C<sub>19</sub>H<sub>15</sub>NO<sub>3</sub>S in P-1 by r²SCAN+rVV10 -> electron density of states mass 6.5 m_e, effective density of conduction states at 300 K 4.2e+20 per cm³, distance to the next conduction band 0.09 eV, hole mass 4.7 m_e, hole density of states mass 7.7 m_e, effective density of valence states at 300 K 5.4e+20 per cm³
CoMnV<sub>4</sub>O<sub>12</sub> in P1 by r²SCAN+U -> electron density of states mass 5.2 m_e, effective density of conduction states at 300 K 3e+20 per cm³, distance to the next conduction band of its spin 0.01 eV, distance to the conduction bottom of the other spin 0.06 eV, hole mass 24 m_e, hole density of states mass 11 m_e
CsLa<sub>2</sub>Ag<sub>3</sub>S<sub>5</sub> in Cmcm by r²SCAN+rVV10 -> electron density of states mass 0.33 m_e, effective density of conduction states at 300 K 4.8e+18 per cm³, distance to the next conduction band 0.51 eV, hole mass 1.5 m_e, hole density of states mass 2.3 m_e, effective density of valence states at 300 K 8.8e+19 per cm³
NaBa<sub>2</sub>CuO<sub>4</sub> in P4/mmm by r2SCAN -> electron density of states mass 2.4 m_e, effective density of conduction states at 300 K 9.6e+19 per cm³, distance to the next conduction band 3.16 eV, hole mass 2.1 m_e, hole density of states mass 2.8 m_e, effective density of valence states at 300 K 1.2e+20 per cm³
Ac<sub>3</sub>Re<sub>2</sub>O<sub>10</sub> in C2/m by r2SCAN -> electron density of states mass 3.5 m_e, effective density of conduction states at 300 K 1.6e+20 per cm³, distance to the next conduction band of its spin 0.22 eV, hole mass 8.2 m_e, hole density of states mass 11 m_e, effective density of valence states at 300 K 9.3e+20 per cm³
Bi<sub>3</sub>ScS<sub>6</sub> in P2<sub>1</sub>/m by r²SCAN+rVV10 -> electron density of states mass 0.53 m_e, effective density of conduction states at 300 K 9.6e+18 per cm³, distance to the next conduction band 0.46 eV, hole mass 1.2 m_e, hole density of states mass 1.2 m_e, effective density of valence states at 300 K 3.3e+19 per cm³
Rb<sub>2</sub>NaInO<sub>3</sub> in Cmme by r2SCAN -> electron density of states mass 0.35 m_e, effective density of conduction states at 300 K 5.2e+18 per cm³, distance to the next conduction band 2.61 eV, hole mass 4.5 m_e, hole density of states mass 6.4 m_e, effective density of valence states at 300 K 4.1e+20 per cm³
Y<sub>2</sub>ZnS<sub>4</sub> in Pnma by r2SCAN -> electron density of states mass 1.1 m_e, effective density of conduction states at 300 K 2.8e+19 per cm³, distance to the next conduction band 0.01 eV, hole mass 0.90 m_e, hole density of states mass 1.0 m_e, effective density of valence states at 300 K 2.5e+19 per cm³
C<sub>8</sub>H<sub>4</sub>ClNO<sub>2</sub> in Pna2<sub>1</sub> by r²SCAN+rVV10 -> electron density of states mass 5.2 m_e, effective density of conduction states at 300 K 2.9e+20 per cm³, distance to the next conduction band 0.00 eV, hole mass 16 m_e, hole density of states mass 18 m_e, effective density of valence states at 300 K 1.9e+21 per cm³
CdScO(AsO<sub>4</sub>) in C2/c by r2SCAN -> electron density of states mass 0.43 m_e, effective density of conduction states at 300 K 7e+18 per cm³, distance to the next conduction band 1.86 eV, hole mass 3.2 m_e, hole density of states mass 4.6 m_e, effective density of valence states at 300 K 2.4e+20 per cm³
Sr<sub>2</sub>Ag(AsO<sub>4</sub>)<sub>2</sub> in C2/m by r2SCAN -> electron density of states mass 5.2 m_e, effective density of conduction states at 300 K 3e+20 per cm³, distance to the next conduction band of its spin 2.32 eV, hole mass 4.0 m_e, hole density of states mass 4.5 m_e, effective density of valence states at 300 K 2.4e+20 per cm³
CH<sub>5</sub>N<sub>5</sub>O in Fdd2 by r²SCAN+rVV10 -> electron density of states mass 9.2 m_e, effective density of conduction states at 300 K 7e+20 per cm³, distance to the next conduction band 0.00 eV, hole mass 6.1 m_e, hole density of states mass 8.9 m_e, effective density of valence states at 300 K 6.6e+20 per cm³
BiSnF<sub>7</sub> in P2<sub>1</sub>/c by r2SCAN -> electron density of states mass 1.5 m_e, effective density of conduction states at 300 K 4.4e+19 per cm³, distance to the next conduction band 0.17 eV, hole mass 0.99 m_e, hole density of states mass 1.2 m_e, effective density of valence states at 300 K 3.2e+19 per cm³
C8H18N2S in P-1 by r²SCAN+rVV10 -> electron density of states mass 5.9 m_e, effective density of conduction states at 300 K 3.6e+20 per cm³, distance to the next conduction band 0.56 eV, hole mass 26 m_e, hole density of states mass 15 m_e, effective density of valence states at 300 K 1.5e+21 per cm³
Ba<sub>2</sub>Mn(AsO<sub>4</sub>)<sub>2</sub> in P-1 by r²SCAN+U -> electron density of states mass 0.48 m_e, effective density of conduction states at 300 K 8.3e+18 per cm³, distance to the next conduction band of its spin 1.12 eV, hole mass 34 m_e, hole density of states mass 17 m_e, effective density of valence states at 300 K 1.7e+21 per cm³
TlV2(P2O7)2 in P-1 by r²SCAN+U -> electron density of states mass 4.8 m_e, effective density of conduction states at 300 K 2.7e+20 per cm³, distance to the next conduction band of its spin 0.10 eV, distance to the conduction bottom of the other spin 0.93 eV, hole mass 7.9 m_e, hole density of states mass 3.6 m_e
CsAgPtF<sub>6</sub> in P312 by r2SCAN -> electron density of states mass 9.8 m_e, effective density of conduction states at 300 K 7.7e+20 per cm³, distance to the next conduction band 0.04 eV, hole density of states mass 44 m_e, effective density of valence states at 300 K 7.4e+21 per cm³, distance to the next valence band 0.00 eV
KY(SO<sub>4</sub>)<sub>2</sub> (potassium yttrium sulfate) in P-3 by r2SCAN -> electron density of states mass 4.8 m_e, effective density of conduction states at 300 K 2.7e+20 per cm³, distance to the next conduction band 0.13 eV, hole mass 9.6 m_e, hole density of states mass 19 m_e, effective density of valence states at 300 K 2.2e+21 per cm³
MgTc<sub>2</sub>O<sub>8</sub> in P-3m1 by r²SCAN+rVV10 -> electron density of states mass 11 m_e, effective density of conduction states at 300 K 8.7e+20 per cm³, distance to the next conduction band 0.00 eV, hole mass 5.5 m_e, hole density of states mass 18 m_e, effective density of valence states at 300 K 1.9e+21 per cm³
Cs<sub>2</sub>AuBr<sub>5</sub> in I4mm by r²SCAN+rVV10 -> electron density of states mass 5.2 m_e, effective density of conduction states at 300 K 3e+20 per cm³, distance to the next conduction band 3.11 eV, hole mass 2.4 m_e, hole density of states mass 7.2 m_e, effective density of valence states at 300 K 4.8e+20 per cm³
Pa(SeO3)2F in C2/c by r2SCAN -> electron density of states mass 20 m_e, effective density of conduction states at 300 K 2.2e+21 per cm³, distance to the next conduction band 0.00 eV, hole mass 2.8 m_e, hole density of states mass 4.3 m_e, effective density of valence states at 300 K 2.3e+20 per cm³
C<sub>6</sub>H<sub>18</sub>Cl<sub>4</sub>CoN<sub>2</sub> in P-1 by r²SCAN+rVV10 -> electron density of states mass 15 m_e, effective density of conduction states at 300 K 1.5e+21 per cm³, distance to the next conduction band of its spin 0.00 eV, distance to the conduction bottom of the other spin 2.18 eV, hole density of states mass 14 m_e, effective density of valence states at 300 K 1.3e+21 per cm³
MgInGaTe4 in I-4 by r²SCAN+rVV10 -> electron density of states mass 0.54 m_e, effective density of conduction states at 300 K 9.8e+18 per cm³, distance to the next conduction band 0.08 eV, hole mass 0.70 m_e, hole density of states mass 2.2 m_e, effective density of valence states at 300 K 8e+19 per cm³
SbCl<sub>5</sub> (antimony pentachloride) in P6<sub>3</sub>/mmc by r²SCAN+rVV10 -> electron density of states mass 0.46 m_e, effective density of conduction states at 300 K 7.7e+18 per cm³, distance to the next conduction band 0.09 eV, hole mass 6.2 m_e, hole density of states mass 9.3 m_e, effective density of valence states at 300 K 7.1e+20 per cm³